Computed values

According to r²SCAN, an O atom (bonded to 1 In and 3 Zn at 1.93 to 2.25 Å) in non-crystalline In-Zn oxide of metal composition In:Zn = 1:3 (quenched structure 7, no defects) (remark: such values missed their lab check; a learned potential made the glass) has a ¹⁷O quadrupole coupling C_Q (eQV_zz/h) of -0.67 MHz and an electric-field-gradient (EFG) asymmetry η of 0.85.
At the LAK on r2SCAN geometries level, an O atom (bonded to 1 In and 3 Zn; 3.31 Å from the defect) at an O vacancy (charge 0; the missing O was bonded to 1 In, 1 Ga and 1 Zn; nearest metals Ga at 1.7 Å, Zn at 1.7 Å, In at 2.2 Å, In at 3.0 Å and Zn at 3.3 Å) in amorphous mixed oxide of indium, gallium and zinc in the atomic proportions 2:1:3 (remark: such values missed their lab check; a learned potential made the glass) shows a ¹⁷O quadrupole coupling C_Q (eQV_zz/h) of -1.46 MHz.
At the r²SCAN level, an O atom (bonded to 2 In and 2 Zn; 3.90 Å from the defect) at interstitial H (charge +1; as a hydroxyl; nearest metals Zn at 2.5 Å, Zn at 2.5 Å, In at 2.6 Å, Zn at 2.9 Å and Zn at 2.9 Å) in non-crystalline In-Zn oxide of metal composition In:Zn = 1:1 (remark: such values missed their lab check; a learned potential made the glass) shows a ¹⁷O quadrupole coupling C_Q (eQV_zz/h) of -1.50 MHz and an electric-field-gradient (EFG) asymmetry η of 0.80.
According to HSE06 on r2SCAN geometries, an O atom (bonded to 3 In and 1 Zn; 3.90 Å from the defect) at an O vacancy holding two H (charge 0; as two H on metals; the missing O was bonded to 3 In; nearest metals In at 1.8 Å, In at 2.2 Å, In at 2.3 Å, In at 3.1 Å and In at 3.3 Å) in non-crystalline In-Zn oxide of metal composition In:Zn = 5:1 (remark: such values missed their lab check; a learned potential made the glass; includes a lasting rearrangement of the glass) has a ¹⁷O quadrupole coupling C_Q (eQV_zz/h) of -4.36 MHz.
According to HSE06 on r2SCAN geometries, an O atom (bonded to 1 In and 3 Zn; 3.77 Å from the defect) at interstitial H (charge -1; as a hydroxyl; nearest metals Zn at 2.5 Å, In at 2.8 Å, Zn at 2.9 Å, Zn at 3.1 Å and In at 3.1 Å) in amorphous In-Zn oxide (In:Zn = 1:2) (remark: such values missed their lab check; a learned potential made the glass; it may ionize in a larger cell; metals trap two of the electrons, and in HSE06 such forms are almost never as stable as charge +1) has a ¹⁷O quadrupole coupling C_Q (eQV_zz/h) of 1.28 MHz.
According to r²SCAN, an O atom (bonded to 3 Ga; 3.13 Å from the defect) at an O vacancy holding one H (charge -1; as H on metal; the missing O was bonded to 3 Ga; nearest metals Ga at 1.4 Å, Ga at 1.5 Å, Ga at 2.6 Å, Ga at 2.8 Å and Ga at 3.4 Å) in Ga₂O₃ (amorphous) (remark: such values missed their lab check; a learned potential made the glass; the structure isn't a minimum in HSE06; metals trap two of the electrons) has a ¹⁷O quadrupole coupling C_Q (eQV_zz/h) of 5.02 MHz and an electric-field-gradient (EFG) asymmetry η of 0.46.
At the LAK on r2SCAN geometries level, an O atom (bonded to 1 In and 2 Ga; to 3 Ga without the defect; 2.75 Å from the defect) at an O vacancy holding one H (charge +1; as H on metal; the missing O was bonded to 1 In and 2 Ga; nearest metals Ga at 1.8 Å, In at 1.9 Å, Ga at 2.8 Å, Ga at 3.3 Å and Ga at 3.4 Å) in amorphous mixed oxide of indium, gallium and zinc in the atomic proportions 2:3:1 (remark: such values missed their lab check; a learned potential made the glass) shows a ¹⁷O quadrupole coupling C_Q (eQV_zz/h) of 4.88 MHz.
According to LAK on r2SCAN geometries, an O atom (bonded to 1 In, 1 Ga and 2 Zn; 3.66 Å from the defect) at interstitial H (charge -1; as H on metal; nearest metals Zn at 1.7 Å, In at 1.9 Å, Zn at 2.2 Å, Zn at 3.3 Å and Zn at 3.3 Å) in amorphous mixed oxide of indium, gallium and zinc in the atomic proportions 5:1:6 (remark: such values missed their lab check; a learned potential made the glass; usually not the lowest form at this charge) has a ¹⁷O quadrupole coupling C_Q (eQV_zz/h) of -3.33 MHz.
According to HSE06 on r2SCAN geometries, an O atom (bonded to 3 Ga at 1.84 to 2.13 Å) in amorphous mixed oxide of indium, gallium and zinc in the atomic proportions 1:4:1 (quenched structure 8, no defects) (remark: such values missed their lab check; a learned potential made the glass) has a ¹⁷O quadrupole coupling C_Q (eQV_zz/h) of 6.20 MHz.
According to r²SCAN, an O atom (bonded to 1 Ga and 2 Zn; 3.03 Å from the defect) at an O vacancy holding one H (charge +1; as H on metal; the missing O was bonded to 1 In, 1 Ga and 2 Zn; nearest metals Ga at 1.8 Å, Zn at 2.2 Å, In at 2.5 Å, Zn at 2.9 Å and Ga at 3.2 Å) in amorphous mixed oxide of indium, gallium and zinc in the atomic proportions 1:1:2 (remark: such values missed their lab check; a learned potential made the glass) has a ¹⁷O quadrupole coupling C_Q (eQV_zz/h) of 4.37 MHz and an electric-field-gradient (EFG) asymmetry η of 0.47.
At the r²SCAN level, an O atom (bonded to 3 In and 1 Zn at 2.03 to 2.22 Å) in amorphous In-Ga-Zn oxide (In:Ga:Zn = 3:1:1) (defect-free, quenched sample 8) (remark: such values missed their lab check; a learned potential made the glass) shows a ¹⁷O quadrupole coupling C_Q (eQV_zz/h) of 2.31 MHz and an electric-field-gradient (EFG) asymmetry η of 0.71.
At the LAK on r2SCAN geometries level, an O atom (bonded to 1 Ga and 2 Zn; 2.45 Å from the defect) at interstitial H (charge -1; as a hydroxyl; nearest metals Zn at 2.2 Å, Zn at 2.4 Å, Zn at 2.4 Å, Zn at 2.4 Å and Zn at 2.7 Å) in non-crystalline Ga-Zn oxide of metal composition Ga:Zn = 1:2 (remark: such values missed their lab check; a learned potential made the glass; metals trap two of the electrons, and in HSE06 such forms are almost never as stable as charge +1; includes a lasting rearrangement of the glass) shows a ¹⁷O quadrupole coupling C_Q (eQV_zz/h) of 3.92 MHz.
According to LAK on r2SCAN geometries, an O atom (bonded to 1 In, 1 Ga and 1 Zn; 2.87 Å from the defect) at an O vacancy (charge 0; the missing O was bonded to 1 Ga and 3 Zn; nearest metals Ga at 1.6 Å, Zn at 1.7 Å, Zn at 1.8 Å, Zn at 2.7 Å and Zn at 3.0 Å) in amorphous mixed oxide of indium, gallium and zinc in the atomic proportions 1:3:6 (remark: such values missed their lab check; a learned potential made the glass) has a ¹⁷O quadrupole coupling C_Q (eQV_zz/h) of 3.94 MHz.
According to r²SCAN, an O atom (bonded to 2 In and 2 Zn at 1.99 to 2.21 Å) in amorphous mixed oxide of indium, gallium and zinc in the atomic proportions 2:1:2 (quenched structure 5, no defects) (remark: such values missed their lab check; a learned potential made the glass) has a ¹⁷O quadrupole coupling C_Q (eQV_zz/h) of 2.34 MHz and an electric-field-gradient (EFG) asymmetry η of 0.67.
At the r²SCAN level, an O atom (bonded to 3 In and 1 Ga; 3.11 Å from the defect) at interstitial H (charge -1; as a hydroxyl; nearest metals In at 2.4 Å, In at 2.5 Å, In at 2.5 Å, In at 2.6 Å and Ga at 3.0 Å) in non-crystalline In-Ga oxide of metal composition In:Ga = 2:1 (remark: such values missed their lab check; a learned potential made the glass; metals trap two of the electrons, and in HSE06 such forms are almost never as stable as charge +1; includes a lasting rearrangement of the glass) shows a ¹⁷O quadrupole coupling C_Q (eQV_zz/h) of 4.12 MHz and an electric-field-gradient (EFG) asymmetry η of 0.32.
At the LAK on r2SCAN geometries level, an O atom (bonded to 3 Ga and 1 Zn; to 3 Ga without the defect; 3.98 Å from the defect) at an O vacancy (charge +2; the missing O was bonded to 4 Zn; nearest metals Zn at 2.3 Å, Zn at 2.5 Å, Zn at 2.7 Å, Zn at 2.7 Å and Ga at 3.3 Å) in non-crystalline Ga-Zn oxide of metal composition Ga:Zn = 1:1 (remark: such values missed their lab check; a learned potential made the glass) shows a ¹⁷O quadrupole coupling C_Q (eQV_zz/h) of 3.22 MHz.
At the HSE06 on r2SCAN geometries level, an O atom (bonded to 2 Ga and 2 Zn; 2.53 Å from the defect) at interstitial H (charge +1; as a hydroxyl; nearest metals Ga at 2.4 Å, Ga at 2.4 Å, Zn at 2.6 Å, Zn at 2.7 Å and In at 2.8 Å) in amorphous mixed oxide of indium, gallium and zinc in the atomic proportions 1:2:1 (remark: such values missed their lab check; a learned potential made the glass; the sign means little, as η is near 1) shows a ¹⁷O quadrupole coupling C_Q (eQV_zz/h) of 1.40 MHz.
At the HSE06 on r2SCAN geometries level, an O atom (bonded to 4 In; 3.25 Å from the defect) at interstitial H (charge -1; as H on metal; nearest metals Zn at 1.7 Å, In at 1.8 Å, In at 2.8 Å, In at 2.8 Å and Ga at 3.4 Å) in amorphous mixed oxide of indium, gallium and zinc in the atomic proportions 3:1:2 (remark: such values missed their lab check; a learned potential made the glass; usually not the lowest form at this charge) shows a ¹⁷O quadrupole coupling C_Q (eQV_zz/h) of 1.52 MHz.
According to LAK on r2SCAN geometries, an O atom (bonded to 1 Ga and 2 Zn; 3.61 Å from the defect) at interstitial H (charge +1; as a hydroxyl; nearest metals Zn at 2.4 Å, In at 2.5 Å, Zn at 2.5 Å, In at 2.6 Å and Zn at 2.7 Å) in amorphous mixed oxide of indium, gallium and zinc in the atomic proportions 1:1:4 (remark: such values missed their lab check; a learned potential made the glass; includes a lasting rearrangement of the glass) has a ¹⁷O quadrupole coupling C_Q (eQV_zz/h) of 3.77 MHz.
At the HSE06 on r2SCAN geometries level, an O atom (bonded to 1 In and 2 Ga at 1.83 to 2.31 Å) in a-InGaZnO₄ model prepared by cooling at 3 K/ps (quenched structure 6, no defects) (remark: such values missed their lab check; a learned potential made the glass; the sign means little, as η is near 1) shows a ¹⁷O quadrupole coupling C_Q (eQV_zz/h) of -4.33 MHz.
According to LAK on r2SCAN geometries, an O atom (bonded to 3 Ga and 1 Zn; 3.75 Å from the defect) at interstitial H (charge -1; as a hydroxyl; nearest metals Ga at 2.4 Å, Zn at 2.5 Å, Zn at 2.6 Å, Zn at 2.6 Å and Ga at 2.7 Å) in non-crystalline Ga-Zn oxide of metal composition Ga:Zn = 2:1 (remark: such values missed their lab check; a learned potential made the glass; metals trap two of the electrons; includes a lasting rearrangement of the glass) has a ¹⁷O quadrupole coupling C_Q (eQV_zz/h) of -2.39 MHz.
At the r²SCAN level, an O atom (of a hydroxyl; neighbours Ga at 1.98 Å (which has 5 O), In at 2.11 Å (4 O); H at 0.984 Å; 0.98 Å from the defect) at interstitial H (charge -1; as a hydroxyl; nearest metals Ga at 2.4 Å, In at 2.6 Å, Ga at 2.6 Å, Ga at 2.9 Å and In at 3.2 Å) in non-crystalline In-Ga oxide of metal composition In:Ga = 1:5 (remark: such values missed their lab check; a learned potential made the glass; metals trap two of the electrons, and in HSE06 such forms are almost never as stable as charge +1; includes a lasting rearrangement of the glass; the sign means little, as η is near 1) shows a ¹⁷O quadrupole coupling C_Q (eQV_zz/h) of -5.31 MHz and an electric-field-gradient (EFG) asymmetry η of 0.96.
At the HSE06 on r2SCAN geometries level, an O atom (bonded to 2 In and 1 Ga; 2.71 Å from the defect) at an O vacancy holding one H (charge -1; as H on metal; the missing O was bonded to 3 In and 1 Zn; nearest metals In at 1.6 Å, In at 2.0 Å, Zn at 2.1 Å, In at 2.7 Å and In at 3.4 Å) in amorphous mixed oxide of indium, gallium and zinc in the atomic proportions 5:1:3 (remark: such values missed their lab check; a learned potential made the glass; it may ionize in a larger cell; metals trap two of the electrons, and in HSE06 such forms are almost never as stable as charge +1) shows a ¹⁷O quadrupole coupling C_Q (eQV_zz/h) of 5.53 MHz.
At the HSE06 on r2SCAN geometries level, an O atom (bonded to 2 In and 1 Ga at 1.84 to 2.16 Å) in non-crystalline In-Ga oxide of metal composition In:Ga = 1:2 (quenched structure 7, no defects) (remark: such values missed their lab check; a learned potential made the glass) shows a ¹⁷O quadrupole coupling C_Q (eQV_zz/h) of 5.98 MHz.
At the r²SCAN level, an O atom (bonded to 4 Zn; 2.77 Å from the defect) at an O vacancy (charge 0; the missing O was bonded to 4 Zn; nearest metals Zn at 1.7 Å, Zn at 1.8 Å, Zn at 1.9 Å, Zn at 2.1 Å and Zn at 3.2 Å) in non-crystalline In-Zn oxide of metal composition In:Zn = 1:5 (remark: such values missed their lab check; a learned potential made the glass; it may ionize in a larger cell) shows a ¹⁷O quadrupole coupling C_Q (eQV_zz/h) of -2.07 MHz and an electric-field-gradient (EFG) asymmetry η of 0.72.
According to r²SCAN, an O atom (bonded to 3 Ga; 2.60 Å from the defect) at an O vacancy holding one H (charge +1; as H on metal; the missing O was bonded to 3 Ga; nearest metals Ga at 1.6 Å, Ga at 2.0 Å, Ga at 3.0 Å, Ga at 3.1 Å and Zn at 3.3 Å) in non-crystalline Ga-Zn oxide of metal composition Ga:Zn = 5:1 (remark: such values missed their lab check; a learned potential made the glass; includes a lasting rearrangement of the glass) has a ¹⁷O quadrupole coupling C_Q (eQV_zz/h) of 4.22 MHz and an electric-field-gradient (EFG) asymmetry η of 0.42.
According to HSE06 on r2SCAN geometries, an O atom (bonded to 4 In; 3.25 Å from the defect) at interstitial H (charge +1; as a hydroxyl; nearest metals Zn at 2.4 Å, In at 2.6 Å, Zn at 2.8 Å, In at 2.9 Å and In at 2.9 Å) in non-crystalline In-Zn oxide of metal composition In:Zn = 2:1 (remark: such values missed their lab check; a learned potential made the glass) has a ¹⁷O quadrupole coupling C_Q (eQV_zz/h) of -2.07 MHz.
According to LAK on r2SCAN geometries, an O atom (bonded to 3 In and 1 Zn; 2.69 Å from the defect) at interstitial H (charge -1; as H on metal; nearest metals Zn at 1.6 Å, In at 1.9 Å, Ga at 2.8 Å, In at 2.9 Å and Ga at 3.0 Å) in amorphous In-Ga-Zn oxide (In:Ga:Zn = 4:1:1) (remark: such values missed their lab check; a learned potential made the glass; usually not the lowest form at this charge; includes a lasting rearrangement of the glass) has a ¹⁷O quadrupole coupling C_Q (eQV_zz/h) of 3.57 MHz.
According to HSE06 on r2SCAN geometries, an O atom (bonded to 2 In and 1 Ga at 1.83 to 2.14 Å) in amorphous mixed oxide of indium, gallium and zinc in the atomic proportions 3:2:1 (quenched structure 7, no defects) (remark: such values missed their lab check; a learned potential made the glass) has a ¹⁷O quadrupole coupling C_Q (eQV_zz/h) of 5.61 MHz.